## Sr2GeSi2 in C2/m, #12
r2SCAN meta-GGA results
average Bader charge of Sr: 1.34 e
average Bader charge of Ge: -0.90 e
average Bader charge of Si: -0.89 e

## Ca4Al5 in P63/mmc, #194
r2SCAN meta-GGA results
average Bader charge of Ca: 1.25 e
average Bader charge of Al: -1.00 e